{"compound": "Ag1 Ir1 O4 Pd1", "space_group": "Imma", "method": "DFT (r2SCAN)", "formation energy from the elements [eV/atom]": -0.54}
{"compound": "F8 Os1 Tl3", "space_group": "P6_3mc", "method": "DFT (r2SCAN)", "splitting between the top valence band and the next same-spin band [eV]": 0.00}
{"compound": "Ir1 Rh1", "space_group": "C2/m", "method": "DFT (r2SCAN)", "reflectivity for light of wavelength 450 nm [%]": 71, "reflectivity for light of wavelength 550 nm [%]": 74, "reflectivity for light of wavelength 633 nm [%]": 72, "reflectivity for light of wavelength 650 nm [%]": 72}
{"compound": "NiPt5Cu4", "space_group": "P4/mmm", "method": "DFT (r2SCAN)", "average volume per atom [Å3/atom]": 13.4}
{"compound": "Ba4 Cu1 In1 S6", "space_group": "P2_1/c", "method": "r2SCAN+rVV10", "average volume per atom [Å3/atom]": 27.4}
{"compound": "Al2 Ga2 Ge1 O8", "space_group": "C2/m", "method": "DFT (r2SCAN)", "average volume per atom [Å3/atom]": 10.5}
{"compound": "PdPt14Al", "space_group": "Amm2", "method": "DFT (r2SCAN)", "formation energy from the elements [eV/atom]": -0.15}
{"compound": "Au6 Pd3 Ti2", "space_group": "C2/m", "method": "DFT (r2SCAN)", "dip position in the reflection spectrum [nm]": 670, "dip reflectance [%]": 52}
{"compound": "Au4 Sb3 Sn1", "space_group": "Pm-3m", "method": "DFT (r2SCAN)", "elastic tensor component C11 [GPa]": 187, "elastic tensor component C12 [GPa]": 41.2, "elastic tensor component C44 [GPa]": 8.8}
{"compound": "Sr3Au2Sn7", "space_group": "P2/m", "method": "DFT (r2SCAN)", "Bader volume averaged over Sr sites [Å^3]": 20.5, "Bader volume averaged over Au sites [Å^3]": 29.3, "Bader volume averaged over Sn sites [Å^3]": 31.1}
{"compound": "Ga4 Zn1", "space_group": "P-42_1c", "method": "DFT (r2SCAN)", "formation energy from the elements [eV/atom]": 0.14}
{"compound": "Cu4 Si6 Zr3", "space_group": "I4/mmm", "method": "DFT (r2SCAN)", "reflectivity for light of wavelength 450 nm [%]": 48, "reflectivity for light of wavelength 550 nm [%]": 53, "reflectivity for light of wavelength 633 nm [%]": 57, "reflectivity for light of wavelength 650 nm [%]": 57}
{"compound": "HfCo2Ir", "space_group": "P4/mmm", "method": "DFT (r2SCAN)", "real dielectric function ε1(633 nm)": 17, "imaginary part of the relative permittivity at 633 nm": 30}
{"compound": "Er2Ru3Ge5", "space_group": "Ibam", "method": "DFT (r2SCAN)", "real dielectric function ε1(633 nm)": 11, "imaginary part of the relative permittivity at 633 nm": 15}
{"compound": "In1 Ru2 Sc1", "space_group": "P4/mmm", "method": "DFT (r2SCAN)", "magnetic moment per atom [μB per atom]": 0.14}
{"compound": "Al2 Ga1 La8", "space_group": "C2/m", "method": "DFT (r2SCAN)", "n(Ga 4p) per atom summed over filled states": 2.1, "barycentre of the filled part of the Ga 4p band referenced to the Fermi energy [eV]": -1.46, "n(Al 3p) per atom summed over filled states": 2.1, "barycentre of the filled part of the Al 3p band referenced to the Fermi energy [eV]": -1.37}
{"compound": "Np1 O4 Pr1", "space_group": "R-3m", "method": "DFT (r2SCAN)", "magnetic moment at the neptunium sites with 4f moments omitted [Bohr magnetons]": 1.82}
{"compound": "Ba1 Ca2 Pd9", "space_group": "R-3m", "method": "DFT (r2SCAN)", "mean net atomic charge of Ba from Bader analysis [e]": 1.27, "mean net atomic charge of Ca from Bader analysis [e]": 1.40, "mean net atomic charge of Pd from Bader analysis [e]": -0.45}
{"compound": "Ce1 Cl8 In1 K2", "space_group": "P2/m", "method": "r2SCAN+U", "formation energy from the elements [eV/atom]": -2.07}
{"compound": "alpha-UOF4", "method": "r2SCAN shifted to the HSE06 gap+SOC", "RI (long-wavelength limit)": 1.65, "optical dielectric constant": 2.73, "n(589 nm)": 1.68, "long-wavelength birefringence": 0.044, "birefringence Δn at 589 nm": 0.045, "Abbe value": 35}
{"compound": "Ba1 Ge1 Ru1 Zn2", "space_group": "P4/mmm", "method": "DFT (r2SCAN)", "bulk elastic modulus [GPa]": 79}
{"compound": "La1 Sc8", "space_group": "I4/mmm", "method": "DFT (r2SCAN)", "La 5d partial density of states at the Fermi level per eV per La atom": 1.17, "La 4f partial density of states at the Fermi level per eV per La atom": 0.12, "Sc 3d partial density of states at the Fermi level per eV per Sc atom": 0.98}
{"compound": "Pt2 Ti1 Zn1", "space_group": "Pmmn", "method": "DFT (r2SCAN)", "elastic tensor component C44 [GPa]": 60.5, "elastic tensor component C55 [GPa]": 48.8, "elastic tensor component C66 [GPa]": 56.8}
{"compound": "Na2MnZr2Se6", "space_group": "C2/m", "method": "hybrid DFT (HSE06)", "computed Eg [eV]": 1.64}